Calculated properties

(101) face of alpha-cristobalite SiO2 carrying 4.9 hydroxyls per square nanometre as single silanols, C atom (bonded to H, O and 2 C) of intact adsorbed AlMe2(OiPr), 0.61 nm⁻² coverage; HSE06 ΔSCF on r²SCAN+rVV10 geometries (remark: its lab check passed, but had no case like this); core-level C 1s binding energy (from the vacuum level of the adsorbate-free surface, calibrated to one measured line): 291.84 eV
monoclinic HfO2(-111) hydroxylated to 2.3 bridged and 2.3 terminal OH groups/nm², C atom (in C9H17HfN2O3; bonded to 3 H and N; one of 3 alike) of the adsorbed product of the step O-Hf(C5H5)(NMe2)2* + O3 → O-Hf(C5H5)(NMe2)(NMeCH2-OOOH)* (earlier: HfCp(NMe2)3 binds at O-H and loses NMe2 as HNMe2), 0.76 nm⁻² coverage; HSE06 ΔSCF on r²SCAN+rVV10 geometries (remark: its lab check passed, but had no case like this; the product may have lower forms); core-level C 1s binding energy (from the vacuum level of the adsorbate-free surface, calibrated to one measured line): 290.29 eV
clean (010) face of orthorhombic NiSi (Pnma, shortest axis b), C atom (bonded to 3 H and S) of intact adsorbed MeSH, 0.89 nm⁻² coverage; RPBE ΔSCF on r²SCAN+rVV10 geometries (remark: its lab check passed, but had no case like this; the thin slab distorts; the surface is metastable, as it has a lower form; at best metastable, as a reacted form is lower); core-level C 1s binding energy (from the Fermi level, calibrated to one measured line): 285.42 eV
amorphous Al2O3 bearing 7.2 OH groups per square nanometer, C atom (in C2H5; bonded to 2 H and C, and to Al of the surface) of reacted ZnEt2 (split into C2H5Zn (on O) and C2H5 (on Al)), 0.45 nm⁻² coverage; HSE06 ΔSCF on r²SCAN+rVV10 geometries (remark: its lab check passed, but had no case like this; one small patch, and a learned potential made the glass; the surface is metastable, as it has a lower form; other products may be lower); core-level C 1s binding energy (from the vacuum level of the adsorbate-free surface, calibrated to one measured line): 288.10 eV